DFT results

HfNbRu₂O₈ (hafnium niobium ruthenium oxide) in C2/m by GGA-PBE -> mean Ru-site bond distance (CN = 6) 2.020 Å
HfZrRuN₃ (hafnium zirconium ruthenium nitride) in P2₁/m by GGA-PBE -> mean Ru-site bond distance (CN = 6) 2.288 Å
Sb₂RuAlO₆ in C2/m by GGA-PBEsol -> mean Ru-site bond distance (CN = 6) 1.975 Å
Ti₂RuSeS₂ in C2 by GGA-PBEsol -> mean Ru-site bond distance (CN = 6) 2.493 Å
RuMoWTiO₈ in Pm by GGA-PBEsol -> mean Ru-site bond distance (CN = 6) 2.011 Å
Pd₂RuPtGe₄ (palladium ruthenium platinum germanide) in Pm by GGA-PBEsol -> mean Ru-site bond distance (CN = 6) 2.495 Å
La₂RuAlO₆ (lanthanum ruthenium aluminum oxide) in C2/m by GGA-PBE -> mean Ru-site bond distance (CN = 6) 2.061 Å
HfZr₆RuN₈ (hafnium zirconium ruthenium nitride) in P2/m by GGA-PBEsol -> mean Ru-site bond distance (CN = 6) 2.211 Å